First-principles data

## Ir$_3$MoTi$_2$Si$_3$ (space group Amm2, no. 38)
GGA-PBEsol results
volume: 14.2 Å³ per atom